Simulation summary

HSE06-D3(BJ)//r²SCAN+rVV10 run on bare α-quartz SiO2(0001), closed by siloxane bridges, etch step (*O)4Si + HF(g) + H2O(g) → (*O)3SiF + *OH + H2O(g) (HF breaking the Si-O back bond, with H2O as the proton's relay), supercell cross-section 1.44 nm² (remark: not checked against measurements) finished: ΔE_ads of the co-adsorbed reactant pair (negative if favorable) = -0.76 eV, E(separated products) − E(separated reactants) at the best site found = -1.00 eV